{"formula": "RaSnO3", "sg": "Pm-3m", "xc": "OFR2", "volume per atom [Å³ per atom]": 14.5}